Computed values

[rVV10] orthorhombic Sb2Se3 (Pnma), atomically thin sheet, 2 layers: average nearest-neighbor distance = 2.705 Å, vertical distance between the top and bottom atoms = 11.59 Å, average interlayer distance d = 6.209 Å
[DFT (r2SCAN)] Hg2 Mg1 Te3 (I-4m2), (100)-oriented surface, 4.6 Å film: average nearest-neighbor distance = 2.753 Å, slab thickness between the outermost nuclei = 3.045 Å, separation of the closest pair of atoms = 2.734 Å
[DFT-PBEsol] Ag2 Cu1 Sn1 (Pmn21), (100)-oriented surface, 6.9 Å film: average nearest-neighbor distance = 2.782 Å, slab thickness between the outermost nuclei = 4.962 Å, separation of the closest pair of atoms = 2.724 Å
[PBE+D3(BJ)] S1 Te1 W1 (C2/m), atomically thin sheet, 1 layer: average nearest-neighbor distance = 2.505 Å, vertical distance between the top and bottom atoms = 3.903 Å, a-axis length = 3.323 Å, cell parameter along the b axis = 5.678 Å
[rVV10] Ge1 Sb2 Se2 Te2 (R3m), atomically thin sheet, 1 layer: average nearest-neighbor distance = 2.908 Å, vertical distance between the top and bottom atoms = 11.03 Å, a-axis length = 4.176 Å
[DFT (r2SCAN)] MgZnO2 (Pmc21), (010) surface, 22.4 Å film: average nearest-neighbor distance = 1.946 Å, slab thickness between the outermost nuclei = 20.52 Å, separation of the closest pair of atoms = 1.881 Å
[PBE+D3(BJ)] PtSeTe (P3m1), sheet, 2 layers: average nearest-neighbor distance = 2.609 Å, vertical distance between the top and bottom atoms = 27.55 Å, average interlayer distance d = 14.83 Å
[DFT-PBE] Cd2 Cl8 Mg1 Zn1, atomically thin sheet: average nearest-neighbor distance = 2.548 Å, vertical distance between the top and bottom atoms = 2.980 Å, a-axis length = 3.760 Å, cell parameter along the b axis = 13.07 Å, average distance d_avg from Zn to the 6 nearest atoms = 2.513 Å, average distance d_avg from Mg to the 6 nearest atoms = 2.536 Å
[DFT-PBE] C1 N3 Ti4 (P4/mmm), (110)-oriented surface, 4.3 Å film: average nearest-neighbor distance = 2.059 Å, slab thickness between the outermost nuclei = 2.310 Å, separation of the closest pair of atoms = 2.021 Å
[DFT (r2SCAN)] MoP (P-6m2), (11-20) surface, 8.0 Å film: average nearest-neighbor distance = 2.410 Å, slab thickness between the outermost nuclei = 6.681 Å, separation of the closest pair of atoms = 2.377 Å
[PBE+D3(BJ)] Mo1 S4 W1 (C2/m), atomically thin sheet, 2 layers: average nearest-neighbor distance = 2.403 Å, vertical distance between the top and bottom atoms = 9.217 Å, average interlayer distance d = 6.075 Å
[DFT-PBEsol] Al1 As2 Ga1 (Pmn21), (110)-oriented surface, 10.8 Å film: average nearest-neighbor distance = 2.479 Å, slab thickness between the outermost nuclei = 9.696 Å, separation of the closest pair of atoms = 2.422 Å
[DFT-PBEsol] HgZn3S4 (Cm), (010) surface, 5.8 Å film: average nearest-neighbor distance = 2.296 Å, slab thickness between the outermost nuclei = 4.385 Å, separation of the closest pair of atoms = 2.242 Å
[DFT (LDA)] CaF2-type CoSi2, (111)-oriented surface, 12.2 Å film: average nearest-neighbor distance = 2.271 Å, slab thickness between the outermost nuclei = 10.42 Å, separation of the closest pair of atoms = 2.256 Å
[DFT-PBEsol] GaAlN2 (R3m), (11-20) surface, 7.8 Å film: average nearest-neighbor distance = 1.858 Å, slab thickness between the outermost nuclei = 6.408 Å, separation of the closest pair of atoms = 1.794 Å
[DFT-PBEsol] Al2 As2 B1 Ga1 Sb2 (Cm), (010)-oriented surface, 8.0 Å film: average nearest-neighbor distance = 2.311 Å, slab thickness between the outermost nuclei = 7.219 Å, separation of the closest pair of atoms = 2.029 Å
[DFT-PBE] In3 Pd2 (P-3m1), (10-10)-oriented surface, 12.0 Å film: average nearest-neighbor distance = 2.750 Å, slab thickness between the outermost nuclei = 10.86 Å, separation of the closest pair of atoms = 2.664 Å
[DFT-PBE] WC-type NbN (P-6m2), (11-20)-oriented surface, 5.9 Å film: average nearest-neighbor distance = 2.115 Å, slab thickness between the outermost nuclei = 4.224 Å, separation of the closest pair of atoms = 2.055 Å
[DFT-PBEsol] As1 Bi1 (C2/m), (100)-oriented surface, 10.8 Å film: average nearest-neighbor distance = 2.704 Å, slab thickness between the outermost nuclei = 8.920 Å, separation of the closest pair of atoms = 2.610 Å
[DFT-PBEsol] Bi2 Ga1 In1 (P-4m2), (001)-oriented surface, 14.3 Å film: average nearest-neighbor distance = 2.993 Å, slab thickness between the outermost nuclei = 13.14 Å, separation of the closest pair of atoms = 2.953 Å
[DFT-PBEsol] CdZn4Te5 (R3m), (11-20) surface, 4.3 Å film: average nearest-neighbor distance = 2.583 Å, slab thickness between the outermost nuclei = 3.021 Å, separation of the closest pair of atoms = 2.560 Å
[PBE+D3(BJ)] Nb1 S4 V1 (Pm), atomically thin sheet, 1 layer: average nearest-neighbor distance = 2.393 Å, vertical distance between the top and bottom atoms = 3.110 Å, a-axis length = 3.241 Å, cell parameter along the b axis = 5.603 Å
[DFT-PBE] In1 N4 Sc1 Y2 (I4/mmm), (100)-oriented surface, 7.2 Å film: average nearest-neighbor distance = 2.275 Å, slab thickness between the outermost nuclei = 4.795 Å, separation of the closest pair of atoms = 2.159 Å
[DFT-PBE] Ru2PAs (Pmc21), (010) surface, 13.0 Å film: average nearest-neighbor distance = 2.296 Å, slab thickness between the outermost nuclei = 11.69 Å, separation of the closest pair of atoms = 2.197 Å
[DFT (LDA)] TiNbO4 (Cmmm), (100) surface, 6.6 Å film: average nearest-neighbor distance = 1.872 Å, slab thickness between the outermost nuclei = 6.166 Å, separation of the closest pair of atoms = 1.797 Å
[DFT-PBE] Au1 Co1 Zn2 (P4/mmm), (110)-oriented surface, 6.6 Å film: average nearest-neighbor distance = 2.564 Å, slab thickness between the outermost nuclei = 4.589 Å, separation of the closest pair of atoms = 2.459 Å
[DFT (r2SCAN)] SnS2 (Fd-3m), (001) surface, 10.5 Å film: average nearest-neighbor distance = 2.525 Å, slab thickness between the outermost nuclei = 8.311 Å, separation of the closest pair of atoms = 2.466 Å
[DFT-PBEsol] HfWO4 (Cmmm), (010) surface, 3.5 Å film: average nearest-neighbor distance = 1.985 Å, slab thickness between the outermost nuclei = 2.449 Å, separation of the closest pair of atoms = 1.946 Å
[DFT-PBE] As1 In6 P2 Sb3 (P31m), (10-10)-oriented surface, 13.4 Å film: average nearest-neighbor distance = 2.655 Å, slab thickness between the outermost nuclei = 12.28 Å, separation of the closest pair of atoms = 2.528 Å
[DFT-PBE] NbMo (Cmmm), (010) surface, 9.2 Å film: average nearest-neighbor distance = 2.732 Å, slab thickness between the outermost nuclei = 6.914 Å, separation of the closest pair of atoms = 2.686 Å
[DFT-PBEsol] Ti1 W3 (Cmmm), (010)-oriented surface, 9.0 Å film: average nearest-neighbor distance = 2.685 Å, slab thickness between the outermost nuclei = 6.826 Å, separation of the closest pair of atoms = 2.657 Å
[DFT-PBE] alpha-GeTe (R3m), (11-20) surface, 10.5 Å film: average nearest-neighbor distance = 2.733 Å, slab thickness between the outermost nuclei = 8.344 Å, separation of the closest pair of atoms = 2.633 Å